crystal	system	functional	remark	result
substitutional C on an O site near the amorphous SiO2/amorphous InGaZnO4 interface	1.7 angstroms inside the InGaZnO4 (amorphous) from interface 1	DFT-HSE06	one site in one model; one charge is only metastable; includes a wider rearrangement of the stack; an unsure charge correction; this method missed its lab check	thermodynamic charge-state transition energy (+4/+3) measured from the valence band top of amorphous InGaZnO4 4.10 eV
Sn on Ga's site with added F near the interface of amorphous Al2O3 on amorphous InGaZnO4	0.6 Å into the amorphous InGaZnO4 from interface 1	HISS	one site in one model; one charge is only metastable; the glass itself may hold the carrier; the passivant doesn't stay bonded at the defect; includes a wider rearrangement of the stack; its depth differs with its charge; the same calculation in HSE06 missed its lab check	thermodynamic charge-state transition energy (+1/0) measured from the valence band top of amorphous InGaZnO4 -0.40 eV
substitutional Zn on an Hf site near the amorphous HfO2/amorphous InGaZnO4 interface	d = 5.5 Å from interface 2 into a-HfO2, local coordination 7 × O	DFT-r2SCAN	one site in one model; a metastable level in HSE06; the same calculation in HSE06 missed its lab check	thermodynamic charge-state transition energy (-1/-2) measured from the valence band top of amorphous InGaZnO4 0.69 eV